DFT results

compound	symmetry	theory	cohesive energy E_coh from ACFDT-RPA [eV atom⁻¹]
CaCoC	P42/mmc	the RPA on formation and cohesion (on r2SCAN's orbitals)	4.12
TiGeSb	P4/nmm	the RPA on formation and cohesion (on r2SCAN's orbitals)	4.19